Formula	Symmetry	Functional	Result
Mg-Ni-Pd-In compound Mg3Ni2PdIn3	P-62m	r²SCAN	N(E_F) 0.39 per eV per atom
BaPt2In9	P6/mmm	r²SCAN	nearest-neighbour Pt–In distance 2.61 Å; nearest-neighbour Ba–In distance 3.89 Å
NaCoMnCl6	C2/c	r2SCAN+U	mean Na Bader volume 9.7 Å3; mean Co Bader volume 10.6 Å3; mean Mn Bader volume 9.6 Å3; mean Cl Bader volume 29.7 Å3
silver cobalt oxide (AgCoO3)	P-1	r2SCAN+SOC	r2SCAN+SOC band gap 0.00 eV